MS0 gives a substitutional bismuth impurity at the selenium site (BiSe) (site 2 of 3) in monoclinic Ta₂PdSe₆ (C2/m) (1 in 18) a near-Fermi-level density of states (DOS, window half-width ≈ 0.4 eV) of 0.267 states/eV per atom.

GGA-PBEsol predicts that post-perovskite CaRuO₃ has a near-Fermi-level density of states (DOS, window half-width ≈ 0.4 eV) of 0.682 states/eV per atom.

HISS gives a substitutional lutetium impurity at the hafnium site (LuHf) in tetragonal Hf₂Si (I4/mcm) (1 in 16) a near-Fermi-level density of states (DOS, window half-width ≈ 0.4 eV) of 0.317 states/eV per atom.

HSE gives cubic Sc₆MgZnO₂ (Fm-3m) a near-Fermi-level density of states (DOS, window half-width ≈ 0.4 eV) of 0.393 states/eV per atom, a Voigt–Reuss–Hill shear modulus of 76.81 GPa, an E_Hill of 182.8 GPa, a highest Gamma-point phonon wavenumber of the calculated cell of 448.6 cm-1, an enthalpy of mixing ΔH_mix from the Pm-3m end members Sc₃ZnO and Sc₃MgO of 9.471 meV per atom and a Voigt-Reuss-Hill Poisson ratio ν_VRH of 0.190.